Computed values

crystal  space group  theory  atomic volume [A^3/atom]
tetragonal CuPt5Mn2  I4/mmm, #139  r²SCAN  14.6